Relaxed structures from a DFT study of a Si vacancy near the interface of Al2O3 on 4H-SiC(0001)

They can include metastable forms and reference structures, such as a clean host or a free molecule. Learned potentials proposed many of the starting structures, and made any amorphous part.

A periodic cell (Al50C75H4O81Si74, charge -3, net moment 3 μB), relaxed in r2SCAN:
284
Lattice="11.0974 0 0 -0.4268 11.0892 0 0.2194 0.2714 24.2736" pbc="T T T"
Si 3.816 9.119 0.012
C 5.606 9.651 0.067
C 8.165 0.792 0.167
C 4.256 4.446 0.213
C 6.447 6.662 0.169
C 0.416 8.2 0.24
C 5.151 1.514 0.338
C 10.32 3.098 0.262
C 7.288 3.736 0.275
C 3.4 7.408 0.284
C 8.634 8.896 0.339
C -0.002 0.117 0.355
C 2.202 2.321 0.422
C 1.28 5.244 0.439
C 9.433 5.979 0.472
C 2.587 10.393 0.496
Si 4.688 6.24 0.741
Si 6.455 0.241 0.791
Si 8.591 2.511 0.828
Si 6.806 8.408 0.758
Si 0.442 1.848 0.933
Si 5.574 3.268 0.873
Si 7.686 5.46 0.904
Si 1.75 7.023 0.864
Si 0.868 9.896 0.891
Si 8.961 10.674 0.927
Si 3.479 1.005 0.989
Si 2.625 4.049 1.044
Si 9.879 7.694 1.046
Si 10.69 4.746 1.099
C 6.447 0.289 2.736
C 6.665 8.37 2.732
C 0.481 1.788 2.83
C 8.582 2.509 2.767
C 5.572 3.301 2.785
C 7.705 5.467 2.805
C 4.782 6.417 2.762
C 1.705 6.948 2.808
C 0.921 9.885 2.815
C 8.967 10.613 2.818
C 3.485 0.993 2.861
C 2.634 4.032 2.891
C 10.697 4.732 2.929
C 9.815 7.696 2.895
C 5.134 7.947 2.963
C 4.126 8.921 3.116
Si 1.758 0.523 3.443
Si 9.838 1.273 3.432
Si 6.861 2.025 3.387
Si 5.991 5.061 3.426
Si 3.063 5.813 3.445
Si 8.051 7.199 3.438
Si 7.224 10.107 3.411
Si 4.382 10.796 3.447
Si 3.907 2.757 3.466
Si 0.906 3.511 3.499
Si 8.968 4.229 3.46
Si 0.026 6.474 3.502
Si 2.251 8.615 3.454
Si 10.285 9.414 3.463
C 1.742 0.538 5.339
C 9.844 1.282 5.335
C 6.856 2.016 5.308
C 5.99 5.005 5.326
C 3.041 5.75 5.344
C 8.104 7.21 5.336
C 7.265 10.128 5.315
C 4.306 10.882 5.343
C 3.883 2.762 5.353
C 0.898 3.503 5.375
C 8.979 4.238 5.355
C 0.031 6.465 5.383
C 2.175 8.677 5.355
C 10.276 9.424 5.351
Si 6.429 0.276 5.939
Si 3.46 1.018 5.946
Si 8.553 2.509 5.949
Si 5.589 3.277 5.939
Si 8.97 10.631 5.939
Si 0.463 1.767 5.953
Si 2.621 4.02 5.955
Si 10.699 4.735 5.969
Si 7.691 5.487 5.953
Si 4.756 6.353 5.988
Si 1.757 6.962 5.973
Si 9.819 7.701 5.954
Si 6.712 8.398 5.986
Si 3.974 9.075 5.977
Si 0.903 9.897 5.957
C 6.433 0.281 7.843
C 3.453 1.03 7.84
C 0.467 1.763 7.844
C 5.598 3.26 7.841
C 9.845 7.696 7.846
C 8.989 10.643 7.839
C 8.556 2.507 7.851
C 2.609 3.996 7.854
C 10.704 4.726 7.859
C 7.716 5.48 7.853
C 4.738 6.216 7.903
C 1.753 6.942 7.872
C 6.852 8.424 7.9
C 3.881 9.165 7.904
C 0.896 9.894 7.851
Si 5.167 1.528 8.448
Si 8.128 0.773 8.466
Si 2.182 2.265 8.456
Si 10.273 2.99 8.453
Si 7.294 3.768 8.487
Si 4.32 4.49 8.475
Si 1.321 5.216 8.482
Si 9.423 5.975 8.475
Si 6.442 6.701 8.517
Si 3.461 7.446 8.506
Si 0.463 8.167 8.476
Si 8.558 8.918 8.48
Si 5.581 9.65 8.52
Si 2.603 10.395 8.476
Si 10.709 11.118 8.454
C 5.168 1.534 10.327
C 10.266 2.973 10.337
C 10.719 11.105 10.348
C 8.121 0.765 10.375
C 2.186 2.264 10.37
C 7.307 3.777 10.421
C 4.319 4.467 10.386
C 1.32 5.191 10.396
C 9.448 5.983 10.354
C 6.459 6.688 10.419
C 3.452 7.436 10.418
C 0.479 8.154 10.382
C 8.573 8.924 10.371
C 2.599 10.408 10.388
C 5.585 9.651 10.456
Si 0.467 1.749 10.919
Si 8.557 2.488 10.914
Si 6.407 0.298 11.019
Si 3.473 1.042 10.958
Si 5.602 3.242 10.978
Si 2.613 3.979 10.966
Si 10.683 4.708 10.971
Si 4.75 6.199 10.998
Si 1.747 6.905 10.992
Si 9.859 7.704 10.99
Si 3.869 9.165 11.019
Si 0.905 9.877 10.977
Si 9.001 10.638 10.953
Si 7.78 5.52 11.079
Si 6.878 8.408 11.068
H 0.492 1.708 12.398
H 4.699 6.152 12.496
O 3.597 1.118 12.627
O 8.461 2.424 12.58
O 2.748 3.97 12.647
O 10.569 4.615 12.555
O 9.782 7.856 12.648
O 0.912 9.699 12.636
O 9.111 10.709 12.595
O 6.226 0.43 12.669
O 5.577 3.122 12.659
O 8.017 5.663 12.716
O 1.839 6.85 12.659
O 6.948 8.266 12.67
O 3.736 9.278 12.684
Al 3.928 2.794 13.596
Al 8.143 7.379 13.618
Al 4.283 10.931 13.597
Al 6.926 2.248 13.701
Al 9.314 4.068 13.67
Al 2.117 8.476 13.658
Al 10.225 9.383 13.717
Al 9.607 1.001 13.816
Al 2.602 5.403 13.908
O 10.322 2.595 14.196
O 10.523 11.072 14.485
O 7.988 0.979 14.63
O 4.973 1.69 14.633
O 7.695 3.707 14.582
O 3.954 4.323 14.711
O 2.967 7.067 14.703
O 8.795 8.809 14.67
O 2.801 10.181 14.704
O 2.063 1.689 14.799
O 0.58 8.708 14.761
O 1.28 4.567 14.909
Al 1.166 11.041 14.858
Al 0.74 2.813 15.048
O 9.728 5.2 15.051
O 5.253 10.363 15.168
O 7.602 6.775 15.288
Al 7.849 5.062 15.754
Al 6.735 11.143 15.837
Al 0.134 5.529 15.88
Al 3.957 9.534 16.11
Al 4.7 1.298 16.331
Al 8.202 8.332 16.286
Al 4.449 4.317 16.4
Al 2.993 7.116 16.461
O 1.082 6.852 16.608
Al 0.508 8.603 16.56
O 0.763 10.593 16.616
O 11.13 2.366 16.657
O 4.67 7.935 16.713
O 6.207 4.24 16.769
O 6.358 1.32 16.883
O 7.521 9.987 16.887
O 3.908 2.724 17.041
O 2.438 8.804 16.955
O 9.857 8.453 17.14
O 3.283 5.479 17.199
O 3.65 10.952 17.235
O 8.769 5.028 17.32
Al 0.367 0.868 17.491
O 0.242 4.732 17.486
Al 9.975 3.562 17.639
O 8.582 2.481 17.778
Al 6.882 2.807 17.756
O 7.322 7.496 17.807
Al 2.027 10.364 18.013
Al 1.787 5.198 18.218
Al 5.501 7.74 18.312
O 1.921 0.989 18.399
Al 8.569 6.378 18.431
O 9.835 11.266 18.506
Al 3.149 2.232 18.561
O 0.769 9.031 18.689
Al 7.322 10.213 18.684
Al 10.064 8.874 18.939
O 5.672 9.524 18.856
O 2.191 3.637 19.057
O 10.414 2.877 19.25
O 7.57 0.738 19.343
O 4.517 1.425 19.32
Al 9.238 1.427 19.325
O 3.785 7.692 19.321
O 6.308 3.279 19.439
O 5.618 6.203 19.449
O 9.856 7.124 19.398
Al 4.526 10.774 19.43
Al 2.052 8.027 19.509
O 1.576 6.316 19.554
O 8.49 9.335 19.657
O 2.897 10.021 19.684
O 8.249 5.349 19.827
Al 6.606 4.905 20.035
Al 0.775 3.213 20.074
Al 5.808 1.927 20.66
Al 4.463 6.832 20.705
O 1.273 1.843 20.97
Al 9.397 6.232 20.981
O 9.71 1.074 21.113
O 5.117 11.209 21.081
O 0.593 4.489 21.196
O 10.552 9.636 21.227
O 1.913 8.127 21.327
O 3.407 5.618 21.541
Al 1.474 6.116 21.469
Al 8.66 9.199 21.471
Al 2.637 9.723 21.485
Al 0.28 0.367 21.581
O 4.304 2.714 21.562
O 8.197 7.414 21.62
O 5.557 7.893 21.663
O 6.463 5.107 21.83
O 10.875 6.871 21.827
Al 2.776 1.689 21.916
O 7.257 2.317 21.85
O 7.41 10.354 21.94
O 1.783 11.096 22.026
O 9.228 4.699 22.125
Al 5.7 9.884 22.266
Al 8.42 0.933 22.386
Al 6.75 6.865 22.483
Al 7.656 3.935 22.605
Al 3.868 4.209 22.633
Al -0.082 8.466 22.636
O 3.941 9.598 22.569
Al 10.865 4.311 22.792
O 11.01 0.549 23.24
O 2.566 2.862 23.221
O 9.319 9.021 23.205
O 1.269 5.34 23.259
H 5.325 1.792 23.517
H 9.704 6.308 23.661

A periodic cell (Al50C75H4O81Si74, charge -4, net moment 2 μB), relaxed in r2SCAN:
284
Lattice="11.0974 0 0 -0.4268 11.0892 0 0.2194 0.2714 24.2736" pbc="T T T"
Si 3.744 9.234 0.022
C 5.568 9.688 0.107
C 8.133 0.825 0.189
C 6.431 6.697 0.213
C 10.298 3.145 0.278
C 7.275 3.773 0.295
C 4.241 4.51 0.251
C 0.404 8.263 0.253
C 2.517 10.562 0.3
C 11.046 0.166 0.36
C 5.129 1.563 0.37
C 3.41 7.516 0.383
C 8.589 8.925 0.401
C 2.168 2.401 0.474
C 1.268 5.313 0.454
C 9.419 6.026 0.491
Si 6.419 0.277 0.819
Si 8.572 2.543 0.842
Si 4.678 6.322 0.827
Si 6.745 8.431 0.845
Si 0.877 9.998 0.85
Si 0.413 1.896 0.947
Si 5.554 3.306 0.888
Si 7.677 5.492 0.925
Si 1.753 7.094 0.892
Si 8.926 10.71 0.946
Si 3.431 1.05 0.982
Si 2.607 4.119 1.069
Si 10.68 4.795 1.107
Si 9.876 7.741 1.067
C 6.387 0.278 2.755
C 0.432 1.841 2.843
C 8.557 2.527 2.78
C 5.568 3.286 2.8
C 7.712 5.473 2.828
C 1.724 7.025 2.829
C 0.825 9.981 2.786
C 8.913 10.637 2.836
C 3.407 1.114 2.86
C 2.618 4.102 2.916
C 10.693 4.773 2.941
C 4.827 6.367 2.88
C 9.847 7.719 2.911
C 6.696 8.336 2.856
Si 1.712 0.586 3.422
Si 9.808 1.296 3.43
Si 6.834 2.002 3.382
Si 6.011 5.002 3.439
Si 8.116 7.194 3.446
Si 2.226 8.802 3.377
Si 10.261 9.459 3.45
Si 7.184 10.118 3.423
Si 4.201 10.825 3.369
Si 3.879 2.804 3.462
Si 0.895 3.551 3.494
Si 8.976 4.237 3.455
Si 3.063 5.864 3.458
Si 0.061 6.514 3.502
C 5.461 7.638 3.549
C 5.22 7.882 5.118
C 1.737 0.555 5.334
C 9.846 1.291 5.341
C 6.863 2.009 5.31
C 6.026 4.965 5.345
C 8.158 7.191 5.349
C 2.164 8.691 5.329
C 7.277 10.146 5.332
C 4.302 10.896 5.312
C 3.887 2.778 5.36
C 0.899 3.512 5.379
C 8.995 4.234 5.36
C 3.033 5.752 5.363
C 0.048 6.469 5.387
C 10.278 9.434 5.35
Si 3.901 9.151 5.835
Si 6.423 0.288 5.925
Si 3.458 1.035 5.924
Si 0.465 1.776 5.95
Si 8.557 2.509 5.949
Si 5.601 3.247 5.945
Si 4.756 6.212 5.921
Si 6.867 8.416 5.919
Si 0.898 9.911 5.939
Si 8.987 10.652 5.94
Si 2.612 4.016 5.958
Si 10.709 4.74 5.969
Si 7.721 5.471 5.961
Si 1.754 6.979 5.962
Si 9.861 7.704 5.956
C 6.44 0.282 7.834
C 3.461 1.03 7.829
C 0.473 1.767 7.847
C 5.608 3.255 7.847
C 4.755 6.218 7.838
C 9.861 7.697 7.848
C 6.862 8.418 7.834
C 3.91 9.144 7.8
C 0.906 9.898 7.841
C 9 10.647 7.841
C 8.563 2.508 7.856
C 2.615 3.996 7.859
C 10.714 4.727 7.864
C 7.734 5.474 7.857
C 1.759 6.944 7.865
Si 5.172 1.524 8.441
Si 2.621 10.386 8.435
Si 8.136 0.773 8.462
Si 2.189 2.261 8.455
Si 10.281 2.991 8.456
Si 7.305 3.763 8.491
Si 4.33 4.486 8.461
Si 1.329 5.217 8.481
Si 9.439 5.975 8.476
Si 6.457 6.698 8.485
Si 3.471 7.442 8.463
Si 0.476 8.172 8.469
Si 8.572 8.919 8.463
Si 5.593 9.647 8.474
Si 10.722 11.121 8.453
C 5.178 1.532 10.321
C 10.276 2.97 10.341
C 10.733 11.102 10.348
C 8.13 0.763 10.371
C 2.199 2.259 10.371
C 7.317 3.776 10.423
C 4.332 4.472 10.372
C 1.328 5.188 10.398
C 9.458 5.982 10.354
C 6.467 6.691 10.384
C 3.465 7.434 10.378
C 0.488 8.152 10.372
C 8.576 8.92 10.354
C 5.595 9.643 10.413
C 2.621 10.394 10.354
Si 3.488 1.031 10.947
Si 0.479 1.746 10.921
Si 8.566 2.485 10.918
Si 9.01 10.635 10.945
Si 6.415 0.289 11.002
Si 5.613 3.238 10.974
Si 2.626 3.978 10.962
Si 10.69 4.705 10.973
Si 4.762 6.205 10.974
Si 1.759 6.906 10.978
Si 9.868 7.702 10.981
Si 6.885 8.405 11.046
Si 3.885 9.156 10.99
Si 0.922 9.87 10.965
Si 7.785 5.523 11.068
H 0.507 1.704 12.399
H 4.718 6.174 12.47
O 6.232 0.396 12.65
O 3.612 1.093 12.617
O 8.469 2.416 12.583
O 2.774 3.961 12.643
O 10.564 4.606 12.557
O 1.859 6.859 12.641
O 9.789 7.855 12.637
O 6.953 8.267 12.648
O 0.937 9.692 12.62
O 9.117 10.696 12.588
O 5.585 3.106 12.654
O 7.998 5.679 12.7
O 3.763 9.26 12.652
Al 3.94 2.765 13.598
Al 8.137 7.367 13.612
Al 4.3 10.892 13.583
Al 6.934 2.242 13.713
Al 9.337 4.031 13.684
Al 2.131 8.467 13.655
Al 10.23 9.366 13.719
Al 9.615 0.975 13.821
Al 2.621 5.368 13.925
O 10.34 2.564 14.197
O 10.527 11.049 14.484
O 7.992 0.959 14.623
O 4.995 1.672 14.63
O 7.709 3.695 14.582
O 3.973 4.287 14.724
O 2.975 7.032 14.697
O 8.8 8.785 14.666
O 2.812 10.127 14.678
O 2.08 1.647 14.792
O 0.593 8.728 14.762
O 1.293 4.526 14.903
Al 1.172 10.993 14.872
Al 0.758 2.769 15.062
O 9.747 5.165 15.05
O 5.267 10.325 15.143
O 7.621 6.745 15.283
Al 7.878 5.036 15.776
Al 6.735 11.115 15.827
Al 0.151 5.493 15.886
Al 3.968 9.506 16.103
Al 4.707 1.29 16.335
Al 8.218 8.305 16.293
Al 4.473 4.283 16.419
Al 2.993 7.085 16.46
O 1.071 6.843 16.566
Al 0.509 8.589 16.575
O 0.785 10.581 16.633
O 11.145 2.315 16.661
O 4.68 7.903 16.694
O 6.232 4.193 16.796
O 6.372 1.296 16.87
O 7.524 9.957 16.868
O 2.45 8.772 16.956
O 3.91 2.7 17.065
O 3.287 5.442 17.192
O 9.864 8.45 17.155
O 3.633 10.941 17.179
O 8.825 5.024 17.327
Al 0.399 0.845 17.54
O 0.295 4.682 17.477
Al 10.019 3.536 17.674
O 8.608 2.484 17.823
Al 6.892 2.743 17.819
O 7.331 7.465 17.797
Al 2.064 10.336 18.032
Al 1.828 5.115 18.246
Al 5.502 7.699 18.309
Al 8.588 6.368 18.446
O 1.945 0.951 18.455
O 9.869 11.199 18.534
Al 3.183 2.186 18.612
O 0.789 9.007 18.696
Al 7.32 10.173 18.665
O 5.673 9.493 18.845
Al 10.072 8.892 18.984
O 2.228 3.586 19.109
O 10.505 2.796 19.247
O 7.589 0.704 19.286
O 4.572 1.386 19.316
Al 9.257 1.38 19.336
O 3.807 7.617 19.269
O 5.643 6.168 19.449
O 9.862 7.124 19.415
O 6.305 3.256 19.484
O 1.575 6.27 19.521
Al 2.08 7.964 19.463
Al 4.577 10.746 19.494
O 8.457 9.3 19.659
O 2.959 9.963 19.664
O 8.275 5.321 19.83
Al 6.631 4.886 20.063
Al 0.82 3.171 20.157
Al 5.761 1.935 20.743
Al 4.464 6.791 20.702
Al 9.403 6.226 21
O 9.692 1.046 21.105
O 1.274 1.854 21.132
O 5.154 11.213 21.119
O 0.578 4.511 21.197
O 10.471 9.58 21.235
O 1.992 8.017 21.272
O 3.411 5.569 21.529
Al 1.48 6.13 21.476
Al 8.614 9.17 21.483
Al 2.636 9.629 21.465
Al 0.258 0.327 21.582
O 4.274 2.634 21.647
O 8.18 7.387 21.633
O 5.549 7.85 21.658
O 6.478 5.097 21.849
O 10.871 6.889 21.846
O 7.264 2.317 21.873
O 1.642 10.939 21.867
O 7.401 10.351 21.965
O 9.233 4.702 22.144
Al 2.741 1.519 22.162
Al 5.695 9.891 22.321
Al 8.428 0.929 22.418
Al 6.729 6.856 22.52
O 3.949 9.565 22.529
Al 7.664 3.934 22.633
Al 3.829 4.178 22.668
Al 10.929 8.469 22.695
Al 10.877 4.33 22.809
O 10.94 0.555 23.236
O 2.513 2.906 23.265
O 1.27 5.378 23.268
O 9.238 8.995 23.252
H 5.306 1.819 23.551
H 9.683 6.338 23.678

A periodic cell (Al50C75H4O81Si74, charge -4, net moment 2 μB), relaxed in r2SCAN:
284
Lattice="11.0974 0 0 -0.4268 11.0892 0 0.2194 0.2714 24.2736" pbc="T T T"
C 5.574 9.687 0.063
C 8.151 0.816 0.172
C 4.235 4.475 0.211
C 6.427 6.688 0.17
C 0.401 8.241 0.246
C 10.307 3.123 0.272
C 7.276 3.763 0.286
C 3.379 7.463 0.27
C 2.544 10.507 0.325
C 11.077 0.139 0.365
C 5.139 1.551 0.359
C 1.267 5.278 0.442
C 8.606 8.921 0.351
C 2.184 2.361 0.468
C 9.418 6.011 0.481
Si 4.651 6.285 0.722
Si 6.433 0.272 0.791
Si 8.579 2.535 0.832
Si 6.772 8.439 0.755
Si 0.428 1.871 0.947
Si 5.554 3.298 0.879
Si 7.669 5.49 0.907
Si 1.744 7.062 0.852
Si 0.906 9.957 0.862
Si 8.949 10.7 0.93
Si 3.454 1.003 0.976
Si 2.61 4.083 1.056
Si 10.678 4.776 1.098
Si 9.869 7.729 1.053
C 6.435 0.313 2.741
C 6.646 8.394 2.734
C 0.465 1.808 2.844
C 8.569 2.531 2.773
C 5.558 3.329 2.795
C 7.691 5.492 2.811
C 4.766 6.44 2.765
C 1.689 6.971 2.809
C 0.912 9.911 2.807
C 8.954 10.635 2.824
C 3.474 1.023 2.866
C 2.621 4.06 2.903
C 10.684 4.755 2.933
C 9.802 7.721 2.902
C 5.114 7.971 2.964
C 4.11 8.945 3.114
Si 1.753 0.542 3.441
Si 9.825 1.294 3.436
Si 6.846 2.049 3.386
Si 5.973 5.088 3.426
Si 3.049 5.84 3.445
Si 8.037 7.224 3.437
Si 2.234 8.642 3.44
Si 7.21 10.129 3.411
Si 4.361 10.823 3.437
Si 3.892 2.775 3.466
Si 0.895 3.533 3.5
Si 8.955 4.252 3.459
Si 0.015 6.497 3.501
Si 10.284 9.441 3.457
C 1.731 0.558 5.344
C 9.832 1.3 5.342
C 6.845 2.035 5.313
C 5.981 5.024 5.332
C 3.032 5.771 5.349
C 8.094 7.229 5.339
C 7.254 10.145 5.319
C 4.295 10.899 5.343
C 3.873 2.784 5.36
C 0.888 3.523 5.38
C 8.969 4.258 5.359
C 0.02 6.484 5.386
C 2.165 8.696 5.353
C 10.267 9.444 5.353
Si 6.418 0.294 5.937
Si 3.45 1.037 5.943
Si 8.542 2.527 5.949
Si 5.578 3.297 5.939
Si 8.96 10.648 5.938
Si 0.453 1.785 5.953
Si 2.612 4.04 5.955
Si 10.689 4.754 5.969
Si 7.68 5.507 5.952
Si 4.749 6.373 5.99
Si 1.747 6.983 5.97
Si 9.81 7.721 5.952
Si 6.7 8.413 5.986
Si 3.962 9.095 5.972
Si 0.894 9.916 5.953
C 6.425 0.297 7.845
C 3.446 1.046 7.843
C 0.459 1.779 7.848
C 5.59 3.276 7.845
C 9.837 7.712 7.848
C 8.98 10.658 7.842
C 8.547 2.524 7.854
C 2.601 4.013 7.858
C 10.696 4.742 7.862
C 7.708 5.496 7.856
C 4.73 6.231 7.907
C 1.744 6.958 7.873
C 6.845 8.44 7.904
C 3.873 9.181 7.905
C 0.888 9.91 7.852
Si 5.159 1.543 8.448
Si 8.121 0.788 8.467
Si 2.174 2.28 8.456
Si 10.265 3.006 8.453
Si 7.286 3.783 8.488
Si 4.313 4.505 8.476
Si 1.313 5.231 8.483
Si 9.415 5.99 8.475
Si 6.434 6.717 8.518
Si 3.452 7.461 8.504
Si 0.455 8.183 8.474
Si 8.55 8.933 8.48
Si 5.574 9.665 8.518
Si 2.595 10.409 8.475
Si 10.701 11.133 8.454
C 5.162 1.546 10.329
C 10.26 2.985 10.338
C 8.116 0.777 10.378
C 2.181 2.275 10.373
C 7.3 3.789 10.423
C 4.314 4.478 10.39
C 1.314 5.202 10.4
C 9.442 5.995 10.356
C 6.452 6.7 10.421
C 3.445 7.448 10.418
C 0.473 8.166 10.381
C 8.567 8.936 10.374
C 2.593 10.419 10.389
C 10.714 11.117 10.351
C 5.58 9.663 10.457
Si 0.461 1.761 10.92
Si 8.552 2.501 10.915
Si 6.402 0.31 11.018
Si 3.467 1.051 10.958
Si 5.597 3.252 10.982
Si 2.608 3.99 10.969
Si 10.677 4.719 10.972
Si 4.743 6.212 10.999
Si 1.74 6.918 10.994
Si 9.854 7.715 10.989
Si 3.863 9.176 11.015
Si 0.899 9.888 10.979
Si 8.996 10.649 10.955
Si 7.773 5.532 11.08
Si 6.873 8.419 11.071
H 0.487 1.72 12.398
H 4.692 6.166 12.496
O 3.596 1.12 12.626
O 8.459 2.439 12.582
O 10.561 4.616 12.556
O 9.783 7.859 12.648
O 0.906 9.704 12.636
O 9.11 10.715 12.598
O 6.226 0.439 12.669
O 5.574 3.124 12.664
O 2.749 3.973 12.651
O 8.006 5.673 12.715
O 1.83 6.864 12.659
O 6.949 8.275 12.674
O 3.738 9.282 12.679
Al 3.925 2.785 13.601
Al 8.141 7.376 13.621
Al 4.284 10.928 13.599
Al 6.928 2.248 13.702
Al 9.316 4.055 13.673
Al 2.12 8.479 13.663
Al 10.23 9.378 13.722
Al 9.612 0.991 13.828
Al 2.606 5.39 13.918
O 10.325 2.586 14.2
O 10.521 11.065 14.495
O 7.989 0.975 14.627
O 4.969 1.678 14.636
O 7.697 3.704 14.586
O 3.959 4.307 14.721
O 2.97 7.052 14.699
O 8.803 8.798 14.674
O 2.802 10.162 14.697
O 2.066 1.673 14.796
O 0.587 8.726 14.77
O 1.282 4.549 14.907
Al 1.166 11.021 14.873
O 9.733 5.187 15.048
Al 0.744 2.794 15.057
O 5.261 10.343 15.151
O 7.612 6.763 15.29
Al 7.866 5.051 15.768
Al 6.733 11.129 15.828
Al 0.137 5.514 15.882
Al 3.965 9.518 16.104
Al 4.7 1.297 16.338
Al 8.215 8.319 16.294
Al 4.461 4.297 16.411
Al 2.995 7.099 16.459
O 1.074 6.848 16.583
Al 0.507 8.597 16.577
O 0.78 10.592 16.631
O 11.138 2.333 16.662
O 4.679 7.915 16.695
O 6.219 4.212 16.788
O 6.364 1.308 16.873
O 7.524 9.971 16.87
O 2.449 8.784 16.955
O 3.903 2.712 17.057
O 3.284 5.457 17.191
O 9.861 8.454 17.158
O 3.642 10.947 17.201
O 8.803 5.028 17.325
Al 0.391 0.857 17.528
O 0.27 4.702 17.475
Al 10 3.546 17.66
O 8.597 2.483 17.803
Al 6.888 2.769 17.791
O 7.33 7.478 17.802
Al 2.054 10.348 18.024
Al 1.809 5.144 18.226
Al 5.503 7.71 18.305
O 1.937 0.965 18.445
Al 8.589 6.379 18.441
O 9.864 11.219 18.531
Al 3.169 2.207 18.596
O 0.786 9.014 18.684
Al 7.321 10.183 18.665
O 5.673 9.502 18.841
Al 10.076 8.894 18.983
O 2.209 3.606 19.085
O 10.472 2.821 19.244
O 7.589 0.71 19.298
O 4.555 1.404 19.305
Al 9.252 1.394 19.331
O 3.803 7.63 19.273
O 5.636 6.167 19.433
O 9.868 7.126 19.412
O 6.309 3.262 19.465
O 1.572 6.284 19.521
Al 2.075 7.979 19.459
Al 4.562 10.759 19.456
O 8.463 9.306 19.651
O 2.949 9.971 19.65
O 8.275 5.331 19.826
Al 6.632 4.89 20.044
Al 0.801 3.192 20.126
Al 5.767 1.937 20.709
Al 4.465 6.79 20.69
Al 9.411 6.224 20.993
O 9.699 1.055 21.109
O 1.264 1.871 21.093
O 5.147 11.22 21.088
O 0.569 4.516 21.183
O 10.497 9.591 21.202
O 1.964 8.043 21.27
Al 2.639 9.646 21.446
O 3.405 5.572 21.515
Al 1.478 6.13 21.464
Al 8.632 9.178 21.466
Al 0.269 0.338 21.572
O 4.269 2.65 21.608
O 8.196 7.394 21.626
O 5.561 7.85 21.631
O 6.479 5.096 21.831
O 10.877 6.883 21.846
O 7.256 2.317 21.861
O 7.406 10.351 21.941
O 1.678 10.978 21.852
Al 2.747 1.558 22.08
O 9.233 4.696 22.139
Al 5.698 9.899 22.28
Al 8.416 0.931 22.396
Al 6.74 6.853 22.485
O 3.959 9.561 22.495
Al 7.659 3.934 22.62
Al 3.819 4.174 22.644
Al 10.964 8.475 22.666
Al 10.876 4.313 22.797
O 11.005 0.537 23.237
O 9.281 9.026 23.214
O 2.53 2.868 23.26
O 1.278 5.342 23.257
H 5.309 1.821 23.539
H 9.689 6.329 23.669
Si 3.97 9.469 24.254
